Q: What does HSE06 give for Au2NiCo3Mn2N in Fmm2, orthorhombic (remark: doubtful: it includes the strain energy of another functional's geometry)?
A: The energy of mixing from Mn2Ni4Au2N and Mn2Co4Au2N in the I4/mmm structure is 3.685 meV/atom.

Task: estimate the HSE06+D3 result for a two-dimensional crystal of TiCl2 in C2/m, monoclinic (2L).
Answer: cleavage energy 0.24 J/m²

Task: estimate the r2SCAN result for SnIn in P-6m2, hexagonal (remark: doubtful).
Answer: density of states within about 0.4 eV of the Fermi level 0.464 states/eV per atom

Task: estimate the r2SCAN result for vanadium at the antimony position in SnSb2Te4 in R-3m, rhombohedral (1 in every 8 substituted) (remark: doubtful: it includes the strain energy of another functional's geometry).
Answer: substitution energy -0.80 eV

Q: What does SG4 give for SnAuBa in P-6m2, hexagonal?
A: The density of states within about 0.2 eV of the Fermi level is 0.504 states/eV per atom and the mean Fermi velocity is 4.870 10⁵ m/s.

Q: What does HSE06 give for Ta4WCrZr2C8 in P-1, triclinic?
A: The density of states within about 0.4 eV of the Fermi level is 0.236 states/eV per atom, the spin polarisation near the Fermi level is -6.91 %, the largest spin moment on one atom is 2.574 μB and the energy of mixing from ZrCrTa2C4 and ZrWTa2C4 in the C2/m structure is -6.201 meV/atom.

Task: estimate the SG4 result for the (110) surface of Ta3In in P4/mmm (9.6 Å film).
Answer: work function 4.74 eV

Q: What does HSE06 give for a (001) slab of InCa3N3 in Cmcm, orthorhombic (12.5 Å slab)?
A: The surface energy is 0.62 J/m².

Task: estimate the r2SCAN result for a (101) slab of Ir5MoTi4 in P4/mmm, tetragonal (8.5 Å slab).
Answer: theoretical band gap 0.00 eV

Task: estimate the HSE06 result for lead at the aluminum position (Pb_Al) in AlAgS2 in P3m1, trigonal (1 in every 9 substituted) (remark: doubtful: it includes the strain energy of another functional's geometry).
Answer: substitution energy 3.64 eV

Q: What does PBEsol give for Ge5S2Se2Te in Cm, monoclinic?
A: The lowest optical phonon at the zone centre (negative if imaginary) is 43.24 cm⁻¹.

Task: estimate the HSE06 result for Y substituting for Am in AmSb in R-3m (1 in 14).
Answer: density of states within about 0.4 eV of the Fermi level 0.414 states/eV per atom, spin polarisation near the Fermi level 18.89 %, net spin moment of the cell 6.419 μB and largest spin moment on one atom 6.431 μB

Task: estimate the HSE06+D3(BJ) result for a neutral tellurium-on-selenium antisite (Te_Se) (site 6 of 7) in ZrPt3TeSe7 in P3m1, trigonal (relative to the pure elements, supercell of 36 atoms) (remark: doubtful: it includes the strain energy of another functional's geometry).
Answer: defect formation energy 0.67 eV

Q: What does SOGGA give for a (110) slab of CdKRbO2 in I4mm, tetragonal (5.6 Å slab)?
A: The theoretical smallest direct gap is 1.810 eV.

Q: What does HSE06 give for a thin (110)-oriented layer of Zn3Ni2Pd (film thickness ~8 Å) (remark: doubtful)?
A: The density of states within about 0.2 eV of the Fermi level is 0.351 states/eV per atom.

Q: What does HSE06 give for a (111) slab of Al2Rh6B in Fm-3m, cubic (13.5 Å slab) (remark: doubtful: it includes the strain energy of another functional's geometry)?
A: The surface energy is 1.99 J/m².